Calculated properties

[r²SCAN] zincblende gallium monophosphide, Cl on the P site, charge 0, atom: P with 4 Ga at 2.37 to 2.66 Å, 3.7 Å from the defect: Bader charge of P (ground state) = -0.78 e, change in the Bader charge of P (from the perfect crystal) = 0.02 e